Calculated properties

CsYSc3Ru3Sn (I-4m2) was studied in r²SCAN, where its magnetic moment equals 0.00 μB per atom.